HSE gives Mg2Zn3Se4Te (space group R3m) (-1.2% uniaxial strain along [1-100]) an a-axis lattice constant of 4.124 Å, a lattice parameter c of 51.62 Å, a mass density of 4.473 g/cc, a mean nearest-neighbour distance of 2.512 Å, a minimum distance from Se to its nearest neighbors of 2.465 Å and a maximum first-shell Se–neighbour separation r_max of 2.575 Å.
HSE predicts that Hg2Be2Se3Te (space group R3m) (remark: doubtful: the gap is so narrow that the bands may be inverted) has an electron band mass of 0.06 m_e.